DFT results

compound  space group  method  remark  formation enthalpy [eV/atom]  experiment
CdSr2Si2O7  P-42_1m  SevenNet-l3i5 (machine-learned potential)  -  -2.7  -
PdTe2  P-3m1  rev-vdW-DF2  doubtful: it includes the strain energy of another functional's geometry  -0.3  formation enthalpy = -75.75 kJ/mol, or -0.2617 eV/atom (298.15 K, solution calorimetry)
GaAlSc2SiO8  Cm  r2SCAN  doubtful: it includes the strain energy of another functional's geometry  -3.0  -
Ge2SbAuTe5  P3m1  PBEsol  doubtful: it includes the strain energy of another functional's geometry  0.0  -
ordered In0.5Al0.5Sb  I-42d  PET-OMat-S (machine-learned potential)  -  -0.1  -
Ga3TeSe2  Cm  PET-MAD-S 1.6+D3(BJ) (machine-learned potential)  -  -0.6  -
ordered MoS1.5Se0.5  Cm  rev-vdW-DF2  -  -0.9  -
MgCd2Zn3O6  R3  r2SCAN+rVV10  -  -1.7  -